* Ge₃Br₂I₄ in P3̄m1, neutral I vacancy defect (site 2 of 2), 36-atom cell, chemical potentials of the pure elements: rev-vdW-DF2 formation energy 2.58 eV
* Ti₃SrBa₂O₉ in Pmm2, neutral O vacancy defect (site 5 of 6), 30-atom cell, chemical potentials of the pure elements: optB88-vdW (remark: doubtful: it includes the strain energy of another functional's geometry) formation energy 6.36 eV
* ZrTiSi4 in F222, neutral Si vacancy (next to 9 Si, 2 Ti and 3 Zr), 36-atom cell, from the pure elements: PBE formation energy 2.35 eV
* Al₂PAs in R3m, neutral Al vacancy defect (next to 1 As and 3 P), 28-atom cell, chemical potentials of the pure elements: PBEsol formation energy 4.93 eV
* SnGeSi₁₄ in P4̄2m, neutral Si vacancy defect (site 5 of 5), 32-atom cell, chemical potentials of the pure elements: PW91 (remark: doubtful: it includes the strain energy of another functional's geometry) formation energy 3.29 eV
* Ta2NbC3 in P-3m1, neutral C vacancy (next to 3 Nb and 3 Ta), 24-atom cell, from the pure elements: PET-MAD-S 1.6 (machine-learned potential) formation energy 0.52 eV
* MgO in Fm3̄m, neutral Mg vacancy defect, 32-atom simulation cell, O-rich chemical potentials: PBEsol formation energy 3.00 eV
* TiZrHf₂O₈ in Pm, neutral O self-interstitial, 24-atom cell, chemical potentials of the pure elements: MACE-MPA-0 (machine-learned potential) formation energy 1.70 eV